DFT results

formula, case, method, remark, result
pristine ruthenium (0001) substrate, "C atom (bonded to 3 C and Hf) of intact adsorbed Hf(MeCp)2Me(OMe), coverage 0.63 × 10¹⁴ cm⁻²", RPBE ΔSCF on r2SCAN+rVV10 geometries, "its lab check passed, but had no case like this; partly dissociated, with a bond stretched by over 18%; at best metastable, as a reacted form is lower", BE(C 1s) relative to the Fermi edge with single-line experimental calibration 284.75 eV
"hydroxylated monoclinic HfO2(001), with 7.6 bridging OH per nm²", "C atom (bonded to 3 H and C; one of 2 alike) of intact adsorbed iPrOH, coverage 0.95 per nm²", HSE06 ΔSCF on r2SCAN+rVV10 geometries, "its lab check passed, but had no case like this", "C 1s BE (vs. E_vac of the adsorbate-free surface, one-point calibration to experiment) 290.54 eV"
hydroxyl-terminated bixbyite Y2O3(111) with 3.1 bridging OH groups per square nanometer, "C atom (in C5H7O2; bonded to O and 2 C; one of 2 alike) of reacted acetylacetone (enol) (split into C5H7O2 (on Y) and H (on O)), coverage 0.52 × 10¹⁴ cm⁻²", r2SCAN ΔSCF on r2SCAN+rVV10 geometries, "its lab check passed, but had no case like this; other products may be lower; less sure, as electrons probably drifted into a level that the hole pulls down", "C 1s BE (vs. E_vac of the adsorbate-free surface, one-point calibration to experiment) 291.18 eV"
α-cristobalite SiO2(101) slab with single (Q3) silanols at a coverage of 4.9 nm⁻², "C atom (in C2H6OSSb; bonded to 2 H, O and C) of the adsorbed product of the step O-Sb(OEt)2* + H2S → O-Sb(OEt)(SH)* + EtOH (earlier: Sb(OEt)3 binds at O-H and loses OEt as EtOH), coverage 0.61 × 10¹⁴ cm⁻²", HSE06 ΔSCF on r2SCAN+rVV10 geometries, "its lab check passed, but had no case like this; the product may have lower forms; less sure, as electrons probably drifted into a level that the hole pulls down", "C 1s BE (vs. E_vac of the adsorbate-free surface, one-point calibration to experiment) 292.03 eV"
clean Ge(100)-p(2×2) with buckled dimers, "C atom (bonded to 2 H, C and Al; one of 3 alike) of intact adsorbed AlEt3, coverage 0.78 × 10¹⁴ cm⁻²", HSE06 ΔSCF on r2SCAN+rVV10 geometries, "its lab check passed, but had no case like this; at best metastable, as a reacted form is lower", "C 1s BE (vs. E_vac of the adsorbate-free surface, one-point calibration to experiment) 287.66 eV"
bare hexagonal La2O3(0001), "C atom (in C2H5S; bonded to 2 H, C and S) of reacted EtSH (split into C2H5S (on La) and H (on O)), coverage 0.83 per nm²", HSE06 ΔSCF on r2SCAN+rVV10 geometries, "its lab check passed, but had no case like this; other products may be lower; a little less sure, as it converged slowly", "C 1s BE (vs. E_vac of the adsorbate-free surface, one-point calibration to experiment) 289.56 eV"
pristine platinum (111) substrate, "C atom (in C6H18HfN3; bonded to 3 H and N; one of 6 alike) of the adsorbed product of the step Hf(NMe2)4 → Hf(NMe2)3* + NMe2*, coverage 0.94 × 10¹⁴ cm⁻²", r2SCAN ΔSCF on r2SCAN+rVV10 geometries, "its lab check passed, but had no case like this; the program warned about the relaxation's electronic state; the product may have lower forms; the hole is probably overscreened in this small cell; a charge-transfer final state, so the main line may lie higher", BE(C 1s) relative to the Fermi edge with single-line experimental calibration 285.63 eV
(0001)-oriented β-Si3N4 with surface concentrations of 6.0 × 10¹⁴ NH2/cm² and 6.0 × 10¹⁴ NH/cm², "C atom (in a molecule with no bond to the surface; bonded to 2 H, N and C; one of 4 alike) of intact adsorbed SiH2(NEt2)2, coverage 0.67 × 10¹⁴ cm⁻²", r2SCAN ΔSCF on r2SCAN+rVV10 geometries, "its lab check passed, but had no case like this", "C 1s BE (vs. E_vac of the adsorbate-free surface, one-point calibration to experiment) 290.04 eV"
bare (010) β-Ga2O3, "C atom (in C2H6N; bonded to 3 H and N; C-N 1.40 Å) of reacted SiH(NMe2)3 (split into C4H12N2Si (on Ga and O), H (on Ga) and C2H6N (on Ga)), coverage 0.73 × 10¹⁴ cm⁻²", HSE06 ΔSCF on r2SCAN+rVV10 geometries, "its lab check passed, but had no case like this; the surface is metastable, as it has a lower form; other products may be lower", "C 1s BE (vs. E_vac of the adsorbate-free surface, one-point calibration to experiment) 291.39 eV"
bare diamond(100) with an (2×1) reconstruction of symmetric dimers, "surface C atom (bonded to H and 3 C; 0.1 Å above the adsorbate-free surface's top heavy atom) beside reacted EtSH (split into C2H5S (on C) and H (on C)), coverage 0.99 × 10¹⁴ cm⁻²", PBEsol ΔSCF on r2SCAN+rVV10 geometries, "its lab check passed, but had no case like this; other products may be lower", "C 1s BE (vs. E_vac of the adsorbate-free surface, one-point calibration to experiment) 290.53 eV; C 1s binding energy shift relative to the substrate peak -0.53 eV"
bare (101) surface of anatase TiO2, "C atom (bonded to 3 H and C) of intact adsorbed acetic acid, coverage 0.86 × 10¹⁴ cm⁻²", r2SCAN ΔSCF on r2SCAN+rVV10 geometries, -, "C 1s BE (vs. E_vac of the adsorbate-free surface, one-point calibration to experiment) 291.15 eV"
amorphous InGaZnO4 with a surface OH density of 6.9 nm⁻², "C atom (bonded to H, 2 C and Pt) of intact adsorbed Pt(MeCp)Me3, coverage 0.86 × 10¹⁴ cm⁻²", r2SCAN ΔSCF on r2SCAN+rVV10 geometries, "its lab check passed, but had no case like this; one small patch, and a learned potential made the glass; the surface is metastable, as it has a lower form; partly dissociated, with a bond stretched by over 18%; a bond of the surface opens", "C 1s BE (vs. E_vac of the adsorbate-free surface, one-point calibration to experiment) 288.63 eV"
adsorbate-free wurtzite-type ZnO(10-10), "C atom (in CH3; bonded to 3 H, and to Zn of the surface) of the adsorbed product of the step AlMe3 → AlMe2* + Me*, coverage 0.75 × 10¹⁴ cm⁻²", PBEsol ΔSCF on r2SCAN+rVV10 geometries, "its lab check passed, but had no case like this; the product may have lower forms", "C 1s BE (vs. E_vac of the adsorbate-free surface, one-point calibration to experiment) 288.03 eV"
bare zinc-blende ZnS(110), "C atom (bonded to 2 H, O and C) of intact adsorbed EtOH, coverage 0.82 × 10¹⁴ cm⁻²", PBEsol ΔSCF on r2SCAN+rVV10 geometries, "its lab check passed, but had no case like this", "C 1s BE (vs. E_vac of the adsorbate-free surface, one-point calibration to experiment) 291.95 eV"
clean Si0.5Ge0.5(100)-p(2×2) with buckled dimers, "C atom (in CH3; bonded to 3 H, and to Si of the surface) of reacted AlMe2(OiPr) (split into C4H10AlO (on Ge and Si) and CH3 (on Si)), coverage 0.82 × 10¹⁴ cm⁻²", PBEsol ΔSCF on r2SCAN+rVV10 geometries, "its lab check passed, but had no case like this; one random arrangement of the alloy; other products may be lower", "C 1s BE (vs. E_vac of the adsorbate-free surface, one-point calibration to experiment) 288.92 eV"
"bare NiSi(010), in the setting Pnma, whose b is the shortest axis", "C atom (bonded to H and 2 C, and to Ni of the surface) of intact adsorbed RuCp2, coverage 0.89 per nm²", r2SCAN ΔSCF on r2SCAN+rVV10 geometries, "its lab check passed, but had no case like this; the thin slab distorts; the surface is metastable, as it has a lower form; partly dissociated, with a bond stretched by over 18%", BE(C 1s) relative to the Fermi edge with single-line experimental calibration 284.21 eV
"bare Si(111), with adatoms and rest atoms (2×2)", "C atom (in C2H4O2; bonded to 3 H and C) of reacted acetic acid (inserted into a surface Si-Si bond), coverage 0.65 per nm²", r2SCAN ΔSCF on r2SCAN+rVV10 geometries, the real surface's full reconstruction is left out; other products may be lower, "C 1s BE (vs. E_vac of the adsorbate-free surface, one-point calibration to experiment) 288.98 eV"
pristine monoclinic ZrO2(-111), "C atom (bonded to H and 3 F) of intact adsorbed CHF3, coverage 0.75 × 10¹⁴ cm⁻²", r2SCAN ΔSCF on r2SCAN+rVV10 geometries, "its lab check passed, but had no case like this; less sure, as electrons probably drifted into a level that the hole pulls down", "C 1s BE (vs. E_vac of the adsorbate-free surface, one-point calibration to experiment) 297.86 eV"
clean (110)-oriented RuAl surface, "C atom (bonded to H and 2 C) of intact adsorbed NiCp2, coverage 1.00 × 10¹⁴ cm⁻²", RPBE ΔSCF on r2SCAN+rVV10 geometries, "its lab check passed, but had no case like this; partly dissociated, with a bond stretched by over 18%", BE(C 1s) relative to the Fermi edge with single-line experimental calibration 283.53 eV
(10-10) surface of AlN with one NH2 group bound to each outermost aluminum atom and one hydrogen atom to each outermost nitrogen atom, "C atom (in C9H17N2Zr; bonded to 3 H and N; one of 4 alike) of the adsorbed product of the step N-H* + ZrCp(NMe2)3 → N-Zr(C5H5)(NMe2)2* + HNMe2, coverage 1.08 × 10¹⁴ cm⁻²", r2SCAN ΔSCF on r2SCAN+rVV10 geometries, "its lab check passed, but had no case like this; the product may have lower forms", "C 1s BE (vs. E_vac of the adsorbate-free surface, one-point calibration to experiment) 289.43 eV"
pristine copper (111) substrate, "C atom (bonded to 4 Cl) of intact adsorbed CCl4, coverage 1.14 × 10¹⁴ cm⁻²", r2SCAN ΔSCF on r2SCAN+rVV10 geometries, "its lab check passed, but had no case like this; at best metastable, as a reacted form is lower", BE(C 1s) relative to the Fermi edge with single-line experimental calibration 288.45 eV
amorphous Al2O3 with a surface OH density of 7.2 nm⁻², "C atom (bonded to 2 H and 2 C; one of 4 alike) of intact adsorbed HexSH, coverage 0.45 × 10¹⁴ cm⁻²", PBEsol ΔSCF on r2SCAN+rVV10 geometries, "its lab check passed, but had no case like this; one small patch, and a learned potential made the glass; the surface is metastable, as it has a lower form", "C 1s BE (vs. E_vac of the adsorbate-free surface, one-point calibration to experiment) 290.16 eV"
pristine tungsten (110) substrate, "C atom (in CO; bonded to O, and to 2 W of the surface) of the adsorbed product of the step Co(C5H5)(CO)* → Co(C5H5)* + CO* (earlier: CoCp(CO)2 dissociates at its bond to CO), coverage 0.88 × 10¹⁴ cm⁻²", r2SCAN ΔSCF on r2SCAN+rVV10 geometries, "its lab check passed, but had no case like this; the product may have lower forms", BE(C 1s) relative to the Fermi edge with single-line experimental calibration 284.99 eV
pristine cobalt (0001) substrate, "C atom (bonded to 2 H, C and S) of intact adsorbed BuSH, coverage 1.19 × 10¹⁴ cm⁻²", r2SCAN ΔSCF on r2SCAN+rVV10 geometries, "its lab check passed, but had no case like this; at best metastable, as a reacted form is lower", BE(C 1s) relative to the Fermi edge with single-line experimental calibration 285.08 eV